Calculated properties

Q: What does HSE06 give for Sn2BO3Br (P321, No. 150)?
A: The theoretical band gap is 3.35 eV.

Task: estimate the optB88-vdW result for a neutral missing Se atom (site 4 of 4) in NbWS2Se2 (P3m1, No. 156) (48 atoms per supercell, pure elements as reference).
Answer: formation enthalpy 2.19 eV

Q: What does r2SCAN+D3(BJ) give for the (10-10) surface plane of SrZnO2 (P3121, No. 152) (slab thickness = 6.5 Å)?
A: The ionisation energy is 4.40 eV.

Q: What does r2SCAN give for LaGa2Ge2 (P-3m1, No. 164)?
A: The unit-cell edge length a is 4.396 Å and the lattice constant c is 6.812 Å.

Q: What does r2SCAN give for neutral antisite Al on the Ga sublattice in ScZnGaAl (Pmmm, No. 47) (supercell size: 32 atoms)?
A: The average outward displacement of the defect's nearest neighbors is -0.007 Å and the maximum displacement of a host atom from its unrelaxed position is 0.032 Å.

Task: estimate the HSE03 result for a nanosheet of InSe2 (C2/m, No. 12) (2-layer stack).
Answer: theoretical min. direct gap 1.311 eV

Q: What does HSE06 give for CsLiSeO4 (F-43m)?
A: The theoretical widest DOS gap near the Fermi level EF is 6.144 eV and the theoretical HOMO-LUMO gap is 6.144 eV.

Q: What does EAM (force field) give for TiAl (Pmma, No. 51)?
A: The V/N is 16.6 Å³ per atom.

Task: estimate the r2SCAN0 result for Sb2Se2Te (C2/m, No. 12).
Answer: theoretical band gap 1.33 eV

Q: What does r2SCAN-L give for a Ga-on-Ti substitution in ordered inverse spinel Mg2TiO4 (1/4 substitution)?
A: The total magnetic moment per cell is 1 μ_B and the highest spin moment of any atom is 0.256 μ_B.

Task: estimate the HSE06 result for the (110) surface plane of TaMn (Pm-3m, No. 221) (slab thickness = 8.6 Å) (remark: doubtful: it includes the strain energy of another functional's geometry).
Answer: surface energy per unit area 2.44 J/m^2

Q: What does vdW-DF2 give for the (11-20) surface plane of Co3NiCu2 (P-6m2, No. 187) (slab thickness = 7.4 Å)?
A: The net spin moment is 0.90 μ_B/atom.